PBEsol + a Boltzmann size-effect model gives β-PdCu (single-crystalline, specularity parameter p = 0, average over crystal orientations) (remark: not checked against measurements; its bulk resistivity comes from a calculation that missed its lab check) a ρ(295 K) of a square wire, w = h = 5 nm of 22.4 μΩ cm, a ρ(295 K) of a square wire, w = h = 10 nm of 13.6 μΩ cm, a ρ(295 K) of a square wire, w = h = 20 nm of 9.02 μΩ cm and a ρ(295 K) of a square wire, w = h = 50 nm of 6.19 μΩ cm.
ωB97M-V//ωB97X-D3(BJ) gives the gas-phase reaction MoCl2(OH)⁻ → MoCl2 + OH⁻ (remark: not checked against measurements) an E_diss at 0 K of 4.39 eV.
r²SCAN ΔSCF on r²SCAN+rVV10 geometries predicts that an F atom (in ClF; bonded to Cl) of reacted ClF3 (split into ClF (on O) and 2 × F (on Zr)) on hydroxylated monoclinic ZrO2(-111) surface (4.5 bridging OH/nm²) (adsorption density 0.75 nm⁻²) (remark: not checked against measurements; other products may be lower) has a F 1s BE shift (ref. average of the inequivalent Cl-bonded F atoms in ClF3 gas) of -5.10 eV, an initial-state part of the F 1s shift (relative to F bonded to Cl in gaseous ClF3, the mean over its unlike such atoms) of -3.03 eV and a final-state (screening) part of the F 1s shift (relative to F bonded to Cl in gaseous ClF3, the mean over its unlike such atoms) of -2.07 eV.
r²SCAN with semicore states predicts that an O atom (bonded to 1 In and 2 Ga at 1.89 to 2.28 Å) in amorphous-phase InGaZnO4 (undefected host, quenched structure no. 5) (remark: such values missed their lab check; a learned potential made the glass) has a ¹⁷O QCC (C_Q) of 3.63 MHz.
HSE06 (partly with r²SCAN force constants) + T-matrix and Boltzmann transport predicts that a substitutional As impurity at the Ga site (AsGa) in GaN (charge +2, defect conc. 1E20 cm-3, w/o free-carrier scattering) (remark: the same calculation in r2SCAN missed its lab check on dopants that give free carriers; the defect's scattering is probably a little low) has a 300 K lattice thermal conductivity k⊥c of 181 W m⁻¹ K⁻¹ and a κph(300 K) along c of 170 W m⁻¹ K⁻¹.
r²SCAN-D4/SMD//B3LYP-D4 predicts that the aqueous cleavage of the Ge-H bond of GeH(GeH3)2-H (a cluster model of germanium) by OH⁻ (3 further explicit waters, etchant at 1 mol/L, direct path with no adduct) (remark: this method missed its lab check; no saddle was found, so a constrained structure stands in for it) has a G(TS1) − G(separated reactants) for Ge-O formation and Ge-H cleavage at 25 °C of 124.5 kJ mol⁻¹.
r²SCAN+rVV10 gives a pseudomorphic Zn film on TiN(111), with the next N layer fully replaced by O (3 ML thick) (remark: an idealized termination) a work function (WF) of 4.53 eV, a nearest-neighbour distance between first-layer atoms and substrate O atoms of 1.99 Å, a net atomic charge from Bader analysis, per first-layer atom of 0.32 e and a top-layer spin magnetic moment per atom (Hirshfeld, absolute value) of 0.00 μB.
hybrid DFT (HSE06) predicts that polar orthorhombic (Pca21) HfO2 with Sc on 12.5% of the cation sites and compensating vacancies on 3.12% of the O sites (stress-free, one quasi-random Hf28Sc4O62 cell) (remark: not checked against measurements) has a mean electronic dielectric constant of 4.34.
ωB97M-V/C-PCM//B3LYP-D4 with no outer waters gives the solution-phase equilibrium C6H4O2²⁻ + [Cd(H2O)7]²⁺ ⇌ [Cd(C6H4O2)(H2O)3]⁰ + 4 H2O (solvent: water) (ligand, in any protonation state: catecholate) (remark: the same calculation in ωB97M-V/SMD missed its lab check) a log K for binding at 25 °C of 30.2.
DFT (r2SCAN) gives interstitial N next to interstitial N in diamond cubic Si (Fd-3m) (charge 0, C2h symmetry, local vibrational mode: the 2nd highest of 8, shared by the defect's N and N) an angle between ⟨111⟩ and the displacement of the other of the two N atoms in the defect of 9 deg.
optB88-vdW//rev-vdW-DF2 predicts that I* on Ru(0001) with 7.9 pre-adsorbed Cl* per nm² (slab area 1.02 × 10⁻¹⁴ cm² per cell) (remark: the same calculation in rev-vdW-DF2 missed its lab check on clean surfaces) has a chemisorption or physisorption energy (negative if bound) of -1.94 eV and a coverage-induced change in adsorption energy from the clean surface (positive if weaker) of 1.66 eV.
transition-state theory with Eckart tunneling on PW6B95-D3(BJ)//ωB97X-D3(BJ) predicts that the gas-phase insertion SiH2Cl2 + SiH2 → SiH2ClSiH2Cl (remark: the same calculation in ωB97M-V missed its lab check on rates; overstated, as the saddle lies below the reactants; may be far slower at low pressure) has a log10 of the bimolecular rate constant in cm³/(molecule·s) at 100 °C (high-pressure limit) of -9.4, a log10 of the bimolecular rate constant in cm³/(molecule·s) at 200 °C (high-pressure limit) of -9.5, a log10 of the bimolecular rate constant in cm³/(molecule·s) at 300 °C (high-pressure limit) of -9.9 and a log10 of the bimolecular rate constant in cm³/(molecule·s) at 400 °C (high-pressure limit) of -10.4.